Calculated properties

Within rev-vdW-DF2, NH3 adsorbed on Ru(0001) precovered with 2.0 tmm per nm² (1.02 nm² cell, tmm: trimethylenemethane) (remark: this method missed its lab check on clean surfaces) is found to have an energy of adsorption (negative = exothermic) of -0.87 eV and an adsorption energy difference from the bare surface (positive if weaker) of 0.32 eV.
atomic N adsorbed on bare Si(100), with buckled dimers (p(2×2)) (coverage 0.85 per nm²) was studied in r²SCAN+rVV10 (remark: this method missed its lab check), where its adsorption energy, defined as E(adsorbate/surface) − E(surface) − E(free adsorbate) equals -5.27 eV and its E_ads (vs. ½ N2) equals -0.47 eV.
SiCl3OH adsorbed on Ru/Si-terminated CsCl-type RuSi(110) was studied in optB88-vdW//rev-vdW-DF2 (remark: the same calculation in rev-vdW-DF2 missed its lab check), where its energy of adsorption (negative = exothermic) equals -0.60 eV and its E_form using H2O, SiH4, HCl and H2 gases as references equals -4.00 eV.
EtOH adsorbed on fluorinated rutile TiO2(110), with 5.2 terminal F and 5.2 bridging F per nm² (associative (non-dissociative) adsorption at 0.87 nm⁻²) was studied in ωB97M-V//r²SCAN+rVV10 (remark: not checked against measurements; depends on the slab's thickness; the surface is metastable, as it has a lower form), where its adsorption energy, defined as E(adsorbate/surface) − E(surface) − E(free adsorbate) equals -0.60 eV.
cyclo-C(CHCH2)CHCHCHCHCH adsorbed on Mo(110) was studied in RPBE//rev-vdW-DF2 (remark: the same calculation in rev-vdW-DF2 missed its lab check), where its energy of adsorption (negative = exothermic) equals -1.88 eV and its E_f (vs. CH4(g), H2(g)) equals 7.94 eV.
Within RPBE-D3//r²SCAN+rVV10, CH4 adsorbed on amorphous Al2O3 with 7.2 OH per nm² (coverage 0.90 per nm², intact) (remark: not checked against measurements; one small patch, and a learned potential made the glass; the surface is metastable, as it has a lower form) is found to have an adsorption energy, defined as E(adsorbate/surface) − E(surface) − E(free adsorbate) of -0.25 eV.
SiCl4 adsorbed on bare Rh(111) (coverage 1.01 per nm², intact) was studied in rev-vdW-DF2 (remark: the same calculation in r2SCAN+rVV10 missed its lab check; at best metastable, as a reacted form is lower in r2SCAN+rVV10), where its adsorption energy, defined as E(adsorbate/surface) − E(surface) − E(free adsorbate) equals -0.54 eV.
MgCp2 adsorbed on fluorinated monoclinic HfO2(-111), with 18.3 F per nm² (associative (non-dissociative) adsorption at 0.76 nm⁻²) was studied in ωB97M-V//r²SCAN+rVV10 (remark: not checked against measurements; partly dissociated, with a bond stretched by over 18%; the surface is metastable, as it has a lower form; a bond of the surface opens), where its adsorption energy, defined as E(adsorbate/surface) − E(surface) − E(free adsorbate) equals -1.10 eV.